compound & space group & system & functional & bulk modulus B0 [GPa] \\
\hline
ThTc₂ & No. 194 & non-spin-polarized & r²SCAN & 171 \\
Ta₅AlGe₂ & No. 140 & - & r²SCAN & 207 \\
CaRh₂O₄ & No. 227 & - & r²SCAN & 175 \\
Ba2PtTiO6 & Fm-3m & - & r2SCAN+U & 180 \\
SrSn2 & P-3m1 & - & r²SCAN & 39 \\
tantalum carbosulfide & No. 166 & - & LDA & 79 \\
Cu6GeSi & Fm-3m & - & r²SCAN & 153 \\
AgAuZn₂ & No. 4 & - & r²SCAN & 113 \\